[r2SCAN] Pt2Zn [I4/mmm]: absorption of a small sphere in water (400 to 700 nm) = 19 μm²/μm³, absorption of a small sphere in water (700 to 1350 nm) = 4.2 μm²/μm³
[r2SCAN] ZrPdZn4 [P6/mmm]: mean interband ε2 from 800 to 2500 nm = 40
[r2SCAN] HfZrRh [P4/mmm]: states at Fermi level with spin-orbit coupling = 0.70 per eV per atom, cohesive energy with spin-orbit coupling = 6.24 eV/atom
[r²SCAN+rVV10] AgIn5Te8 [F-43m]: colour CIELAB (L*) = 67, colour CIELAB (a*) = 1, colour CIELAB (b*) = -5, colour CIELAB (C*) = 5
[r2SCAN] Ca3Cu3Ge [C2/m]: formation energy = -0.25 eV per atom
[r2SCAN] Mo2Pt [C2/m]: interband ε2 (3 eV) = 27, interband ε2 (5 eV) = 12
[r²SCAN shifted to the HSE06 gap] MgPtO3 [Cmcm]: onset of direct absorption at 1 per μm = 3.70 eV, calculated onset above band gap = 0.38 eV, onset of direct absorption at 10 per μm = 3.85 eV, direct absorption at 589 nm = 0.00 per μm, efficiency of an ideal solar cell 0.5 μm thick by direct absorption = 0.6 %
[r2SCAN] Mn3Pt4Cu [Pmmm]: nearest neighbours (Mn–Pt) = 2.67 Å, nearest neighbours (Pt–Cu) = 2.69 Å
[r²SCAN+U] SrMo2(PO4)3 [P-1]: mean Bader basin volume (Sr) = 19.1 Å³, mean Bader basin volume (Mo) = 11.7 Å³, mean Bader basin volume (P) = 2.8 Å³, mean Bader basin volume (O) = 16.2 Å³
[r2SCAN] Al2AmCmO6 [Imm2]: mean electron effective mass = 3.60 electron masses
[r2SCAN] AgCu5S4 [Pmmn]: permittivity at 633 nm (ε1) = 2.7, permittivity at 633 nm (ε2) = 1.9
[r2SCAN] Hf3CuO [Cmcm]: field gradient Vzz (Cu) = 5.22 ×10²¹ V/m², field gradient's asymmetry (Cu) = 0.63, quadrupole coupling size (Cu) = 27.8 MHz, highest NQR line (Cu) = 14.8 MHz, field gradient Vzz (O) = 1.01 ×10²¹ V/m², field gradient's asymmetry (O) = 0.70
[r2SCAN] Zr4CoNiAs2 [Pm] (remark: metallic, and in good metals electrons carry most of the heat): bulk over shear modulus = 1.74, longitudinal sound speed = 5.87 km/s, transverse sound speed = 3.35 km/s, mean sound speed = 3.72 km/s, Debye temperature = 425 K, minimum lattice thermal conductivity = 1.0 W/(m K)
[r²SCAN+rVV10] MnTeI [Pmmn]: volume = 29.9 Å³ per atom
[r²SCAN shifted to the HSE06 gap] ordered Ge0.3125Si0.6875 [P1]: refractive index at long wavelengths = 3.44, electronic permittivity = 11.8, refractive index at 589 nm = 3.97, birefringence at long wavelengths = 0.007, birefringence at 589 nm = 0.015, onset of direct absorption at 1 per μm = 2.42 eV
[r2SCAN] SrAlIrO6 [P312]: quadrupole coupling size (Al) = 1.87 MHz, highest NQR line (Al) = 0.537 MHz, field gradient Vzz (O) = 7.21 ×10²¹ V/m², field gradient's asymmetry (O) = 0.52, quadrupole coupling size (O) = 4.46 MHz, highest NQR line (O) = 1.28 MHz